| Formula | Space group | Case | Theory | Remark | Average lattice thermal conductivity at 300 K (BTE, r2SCAN+U) with the atomic mass of one element changed [W/m-K] | κL along the highest-κL direction with one element's mass modified (BTE, r²SCAN+U, 300 K) [W/m-K] | Lattice thermal conductivity along the least conductive direction at 300 K (BTE, r2SCAN+U, atomic mass of one element modified) [W/m-K] | κL,max/κL,min at 300 K with the mass of one element modified (r²SCAN+U, BTE) | r2SCAN+U BTE mean phonon thermal conductivity κph at 300 K with no isotope disorder and the mass of one element substituted [W/m-K] | Lattice thermal conductivity along the a axis at 300 K from the Boltzmann transport equation using r²SCAN+U, with the mass of one element altered [W/m-K] |
|---|---|---|---|---|---|---|---|---|---|---|
| monoclinic CrLaPO6 | Cc | temperature: 300, mass of: P, mass: 121.8 | Boltzmann equation in r2SCAN+U, with P's mass set to 121.8 | without scattering by spins | 3.68 | 4.22 | 2.92 | 1.44 | 3.68 | 4.22 |